Computed values

a Si dangling bond (backed by three C) near the interface of nitrided SiO2 on the polar faces of 4H-SiC, 0.7 Å into the 4H-SiC from interface 1, the Si face, (0001), of 4H-SiC against nitrided SiO2, total charge +1, reaction: Si-H → bare Si + H in a nearby bond
functional: HISS
remark: one path at one site in one model; the same calculation in HSE06 missed its lab check
reverse activation energy: 0.06 eV

wz-AlN containing Mg and Hf at overall cation-site fractions of 12.5% and 12.5%, with the dopants filling consecutive (0001) cation layers in turn, stress-free, Al36Mg6Hf6N48 cell
functional: PBEsol
ε_⊥^S (static, E ⊥ c): 9.29
static dielectric constant parallel to c at constant strain, ε_∥^S: 10.42

V-doped m-Hf0.5Zr0.5O2 (space group P21/c), 12.5% V and 3.12% charge-compensating vacancies on the cation sites, stress-free, one quasi-random Zr14Hf13V4O64 cell
functional: HSE06 on r²SCAN+rVV10 geometries
remark: not checked against measurements
E_HOMO − E_HOMO(polar Pca2_1 phase), anion-aligned: -0.12 eV
conduction-band-minimum shift from the polar Pca21 phase's value, anion-aligned: 0.19 eV

reaction Ti(N(CH3)2)2(NH2)Cl* → Ti(N(CH3)2)2(NH2)* + Cl* on N/Ti-terminated TiN(100)
functional: harmonic transition-state theory on r²SCAN+rVV10//rev-vdW-DF2
remark: the same calculation in rev-vdW-DF2 missed its lab check on barriers
log10(k_f/s⁻¹) at 200 °C: 2.5
log10(k_f/s⁻¹) at 300 °C: 4.7
log10(k_f/s⁻¹) at 400 °C: 6.2

tin on the indium site with added hydrogen near the interface of a-Al2O3 on a-In3GaZn2O8, 0.0 Å into the amorphous Al2O3 from interface 1
functional: TASK
remark: one site in one model; one charge is only metastable; the glass itself may hold the carrier; the same calculation in HSE06 missed its lab check
+2/+1 trap level above the valence band edge of amorphous In3GaZn2O8: 2.92 eV
+2/0 trap level above the valence band edge of amorphous In3GaZn2O8: 2.27 eV

4H-SiC, Li_Si center, 4H polytype, quasi-cubic (k) Si site, charge -3, no free-carrier scattering, 1e20 defects/cm³, averaged over directions
functional: HSE06 (partly with r²SCAN force constants) + T-matrix and Boltzmann transport
remark: the same calculation in r2SCAN missed its lab check on dopants that give free carriers; the defect's scattering is probably a little low
κ_lat at 300 K with boundary scattering (L = 20 nm): 27.6 W/(m K)
κ_lat at 300 K with boundary scattering (L = 100 nm): 66.2 W/(m K)
κ_lat at 300 K with boundary scattering (L = 1000 nm): 146 W/(m K)

the gas-phase dissociation GaH3(C2H4) → GaH2(C2H4) + H
functional: ωB97M-V//ωB97X-D3(BJ)
remark: not checked against measurements
BDE(0 K): 2.99 eV

V_O in amorphous In-Zn-O (In:Zn = 5:1 at. ratio), 174-atom sample no. 5, Fermi level at the conduction band minimum, against ½O2
functional: HSE06 (relaxed in HSE06)
remark: a learned potential made the glass; not checked against measurements; corrected for the glass's own relaxation
sum of the lowest formation energy and the long-range migration barrier, charge +2: 2.21 eV

dissociation of InCl3(NH3)⁻ into InCl2(NH3) and Cl⁻ in the gas phase
functional: ωB97M-V//ωB97X-D3(BJ)
remark: not checked against measurements
ΔE_diss(0 K): 1.93 eV

an isolated pair of neutral Ne and Kr atoms, lowest electronic state found, head-on collision, by centre-of-mass energy
functional: scalar-relativistic r²SCAN
remark: this method missed its lab check on noble gases' repulsion below 80 eV
minimum approach distance at an energy of 1000 eV: 0.4517 Å
minimum approach distance at an energy of 3000 eV: 0.2955 Å

α-cristobalite SiO2(101) with 4.9 single silanols per nm², reaction O-Hf(NEtMe)3* + H2Se → O-Hf(NEtMe)2(SeH)* + HNEtMe (co-reactant's ligand exchange; following O-H* + Hf(NEtMe)4 → O-Hf(NEtMe)3* + HNEtMe; the grafted Hf is bonded to one O and one OH of the surface), 1.63 nm² cell
functional: ωB97M-V//r²SCAN+rVV10
remark: r2SCAN+rVV10 missed its lab check on barriers; a lower path may exist
activation energy from the adsorbed state: 0.76 eV
ΔE_TS with reactants at infinite separation as reference: 0.31 eV

gas-phase reaction RuF6 + NH3 → RuF5(NH2) + HF
functional: transition-state theory on ωB97M(2)//PBE0-D3(BJ)
remark: not checked against measurements; the functionals disagree widely; the reactants first form a complex; the barrier from the reactants' complex may be much higher
log10 of the pseudo-first-order rate constant in s⁻¹ at 100 Pa of co-reactant and 200 °C: 2.9
log10 of the pseudo-first-order rate constant in s⁻¹ at 100 Pa of co-reactant and 300 °C: 3.1
log10 of the pseudo-first-order rate constant in s⁻¹ at 100 Pa of co-reactant and 400 °C: 3.2

hydrogen transfer step MeC(NiPr)2* + CH3CH2OH* → MeC(NiPr)(NHiPr)* + CH3CH2O* on Co(0001), HiPr-amd: N,N'-diisopropylacetamidine, iPr-amd: N,N'-diisopropylacetamidinate
functional: RPBE//rev-vdW-DF2
activation energy relative to the separately adsorbed reactants: 0.47 eV

amorphous InGaZnO4 (cooled at 3 K/ps)
functional: r2SCAN
remark: a learned potential made the glass
share of linked metal-oxygen polyhedra that share a corner: 80 %
share of linked metal-oxygen polyhedra that share an edge: 20 %
share of linked metal-oxygen polyhedra that share a face: 0 %

elementary step CH2C(CH2)NCCHN* → CH2C(CH2)NC* + HCN* on Ni-terminated δ-phase Ni2Si(100) (b < a < c setting)
functional: harmonic transition-state theory on rev-vdW-DF2
remark: this method missed its lab check on barriers
log10(k_f/s⁻¹) at 200 °C: 2.3
log10(k_f/s⁻¹) at 300 °C: 4.4
log10(k_f/s⁻¹) at 400 °C: 5.8
log10 of the reverse rate coefficient in s⁻¹ per surface site at 300 °C, for unit coverages of the reacting species: 4.5

process C2H5Cl(g) + e⁻ → C2H5(g) + Cl⁺(g) + 2e⁻, parent molecule: chloroethane
functional: PBE0-D3(BJ)//ωB97X-D3(BJ)
thermodynamic threshold energy at 0 K: 16.51 eV

a-In–Ga–Zn–O with cation ratio In:Ga:Zn = 1:3:2, O atom (bonded to 2 Ga and 1 Zn; 2.83 Å from the defect) at interstitial H (charge -1; as H on metal; nearest metals Ga at 1.6 Å, Zn at 1.8 Å, Ga at 3.0 Å, Ga at 3.3 Å and Zn at 3.4 Å)
functional: r2SCAN
remark: such values missed their lab check; a learned potential made the glass; usually not the lowest form at this charge
C_Q (e²qQ/h) of ¹⁷O: 5.97 MHz
EFG asymmetry parameter η: 0.24

HNMe2 adsorbed on Si(100)-(2×1), with one F on each dimer atom, coverage 0.85 per nm², intact
functional: ωB97M-V//r²SCAN+rVV10
remark: not checked against measurements
adsorption energy, negative when adsorption is favourable: -0.80 eV

a-HfO2 with an OH site density of 6.7 sites/nm², reaction O-H* + Ru(EtCp)(dmpd) → O-Ru(EtCp)* + Hdmpd (Ru(EtCp)(dmpd) = (2,4-dimethylpentadienyl)(ethylcyclopentadienyl)ruthenium), 1.19 nm² cell, gas at 10 Pa
functional: transition-state theory on r²SCAN+rVV10
remark: this method missed its lab check on sticking probabilities; one patch of a glass that a learned potential made
log10 of the net rate per site in s⁻¹ at 150 °C, ignoring competing reactions: -3.8
log10 of the net rate per site in s⁻¹ at 250 °C, ignoring competing reactions: -2.1
log10 of the net rate per site in s⁻¹ at 350 °C, ignoring competing reactions: -2.1
log10 of the net rate per site in s⁻¹ at 450 °C, ignoring competing reactions: -2.1

CoSi2, (132) surface, fluorite structure, unreconstructed, terrace ending in a whole Si-Co-Si layer, vicinal to (111), second lowest-energy edge termination in PBEsol at midway chemical potentials, whose least coordinated atom is Si with 5 neighbours, stoichiometric
functional: LDA on rescaled PBEsol geometries
remark: not checked against measurements
WF: 5.09 eV

amorphous In-Ga-Zn oxide (In:Ga:Zn = 1:2:1), O atom (of a hydroxyl; neighbours In at 2.12 Å (which has 6 O), In at 2.31 Å (6 O); H at 0.967 Å; 0.97 Å from the defect) at interstitial H (charge +1; as a hydroxyl; nearest metals In at 2.7 Å, Ga at 2.9 Å, In at 2.9 Å, Ga at 3.2 Å and Ga at 3.3 Å)
functional: HSE06 on r²SCAN geometries
remark: such values missed their lab check; a learned potential made the glass; includes a lasting rearrangement of the glass
C_Q (e²qQ/h) of ¹⁷O: -6.64 MHz
EFG asymmetry parameter η: 0.24

gas-phase reaction BeEt2 → BeEt + Et
functional: a collision-limit estimate on PBE0-D3(BJ)
remark: not checked against measurements
upper-limit estimate of log10(k_∞ / s⁻¹) at T = 200 °C: -18.7
upper-limit estimate of log10(k_∞ / s⁻¹) at T = 300 °C: -12.0
upper-limit estimate of log10(k_∞ / s⁻¹) at T = 400 °C: -7.4

decomposition of surface-bound Al(CH3CH(CH2)CH3)(Me-amd) to adsorbed Al(CH3CH(CH2)CH3) and adsorbed N,N'-dimethylacetamidinate on the Al/Ni-terminated (110) face of NiAl, Me-amd: N,N'-dimethylacetamidinate
functional: rev-vdW-DF2
remark: this method missed its lab check; the saddle has no imaginary mode on a rigid slab
forward activation barrier from the adsorbed reactant: 0.63 eV

Mo_5 on β-Si3N4(10-10) (4.5 NH2 nm⁻² and 4.5 NH nm⁻²), lowest form found, unreacted with the surface
functional: r²SCAN+rVV10
remark: this method missed its lab check
E_form per atom (vs. bulk metal): 2.87 eV
per-atom atomisation energy of the adsorbed cluster into gas-phase atoms, leaving the clean slab: 3.12 eV